CsPbF3 (Pm-3m), on the lattice of CsCaF3 by PBE (remark: without LO-TO splitting) => highest Γ-point phonon frequency 350 cm^-1
marcasite-type nickel diarsenide, (001)-plane biaxial strain: -0.8% by r²SCAN => near-Fermi-level density of states (DOS, window half-width ≈ 0.2 eV) 0.347 states/eV per atom, strain-induced change in total energy 1.413 meV atom⁻¹, mean in-plane stress σ_∥ (positive = tensile) -1.756 GPa
rhombohedral ruthenium cobalt silicide (RuCoSi4) (#166), at 8 gigapascals by PBE => atomic volume 13.5 A^3/atom
trigonal potassium platinum carbide (K2PtC2) (#164), +3% uniaxial deformation along [11-20] by PW91+SOC (remark: doubtful) => average electron effective mass 0.25 m_e
monoclinic ordered MoSe0.75Te1.25 (#6) by r2SCAN+rVV10 => calculated band-gap energy 0.00 eV
Rb2SiF6 (Fm-3m), +1% uniaxial strain along [111] by PBEsol => strain-induced change in total energy 0.104 meV atom⁻¹, uniaxial stress (+ tensile, − compressive) 0.270 GPa
hexagonal WSeTe (#187), (0001)-plane biaxial strain: +1% by rev-vdW-DF2 => unit-cell edge length a 3.449 Å, unit cell dimension c 13.55 Å, density 9.286 g/cm3, average nearest-neighbor distance 2.650 Å, shortest center-to-vertex distance in the Se coordination polyhedron 2.577 Å, distance from Se to its farthest first-shell neighbor 2.577 Å
CaCdAsCl (P-6m2) by PET-OMAD-S (machine-learned potential) => formation energy -1.08 eV atom⁻¹
monoclinic ordered CuIn0.5Al0.5O2 (#10) by PBE => atomic volume 12.2 A^3/atom
tetragonal copper manganese antimonide (CuMnSb) (#119), (110)-plane biaxial strain: +1.5% by MACE-MPA-0 (machine-learned potential) => atomic volume 19.3 A^3/atom
orthorhombic potassium sodium gallium arsenide (K2NaGaAs2) (#72), (001)-plane biaxial strain: -2% by PBEsol (remark: doubtful) => hole effective mass m_h* harmonically averaged over directions 0.364 m_e
WO3 (Pm-3m), -2% uniaxial strain along [110] by PBE => calculated E_g (direct) 1.526 eV; vs experimental value: unstrained WO3 (P21/c): smallest direct gap = 3.5 eV (direct optical gap, photoelectrochemical)
Mg6PdSb (Amm2) by r²SCAN => atomic volume 21.1 A^3/atom
rhombohedral ordered Cd0.5Mg0.5S0.5Te0.5 (#160) by PBEsol => calculated band-gap energy 0.76 eV
trigonal manganese zinc telluride (MnZnTe2) (#164) by PBE (remark: not the ground state) => formation energy -0.11 eV atom⁻¹
tetragonal ordered SrZr0.5Ti0.5O3 (#87), -0.5% uniaxial deformation along [001] by rigid-ion Morse (force field) => atomic volume 13.1 A^3/atom